C1 S3 Tl2(31-1) surface [C2/c, No. 15] by r²SCAN+rVV10 -> surface energy 0.3 J/m²
Ir1 O6 Sc3 [R-3, No. 148] by DFT (r2SCAN) -> formation energy -3.0 eV per atom
Mg3BeGa8Te16 [P-4] by DFT (r2SCAN) -> magnetic moment 0.0 μB per atom
LaFe2Si2 [I4/mmm] by DFT (r2SCAN) -> formation energy -0.5 eV per atom
Ir1 S2 [Pnma, No. 62] by HSE06 with spin-orbit coupling where it matters, averaged at 300 K, over all directions -> mean hole mass in HSE06 1.60 mₑ
H6 Na4 Ru1 [P4/mnc, No. 128], face: (0 0 1) by DFT (r2SCAN) -> share of the equilibrium shape on {001} 1 %
NiPt3Si4 [P21/m] by DFT (r2SCAN) -> density 10.97 g/cm³, energy above competing phases 5 meV/atom, cohesive energy 5.68 eV/atom, states at Fermi level 0.25 per eV per atom
Ba4 O10 Sn3 [I4/mmm, No. 139] by the study of doping limits (r²SCAN, against HSE06's band edges) -> p-type doping limit above the valence-band top 0.88 eV, n-type doping limit below the conduction-band bottom -0.98 eV
Cs1 Ge2 Pd1 Rb1(103) surface [Pmma, No. 51] by r²SCAN+rVV10 -> work function 2.1 eV
Cd3I5 [C2/m] by r²SCAN+rVV10 -> density 5.47 g/cm³, energy above competing phases 23 meV/atom, cohesive energy 2.05 eV/atom
Li1 O4 Pr1 Si1(110) surface [I-4, No. 82] by DFT (r2SCAN) -> surface energy 1.0 J/m²
Al3O3N [R-3m], (11-20) surface by DFT (r2SCAN) -> surface energy 2.5 J/m²
Al2 O13 V4 [C2/m, No. 12] by hybrid DFT (HSE06) -> volume 12 Å³ per atom
Al1 Co1 O3 [P21/c, No. 14] by hybrid DFT (HSE06) -> theoretical least direct gap 3.84 eV
Be2 Po1 Te1 [I-42d, No. 122] by DD-r²SCANH with spin-orbit coupling -> theoretical band gap 2.1 eV
Bi1 Li1 Ra2 Se1 [P63/mmc, No. 194] by hybrid DFT (HSE06) -> theoretical band gap 1.3 eV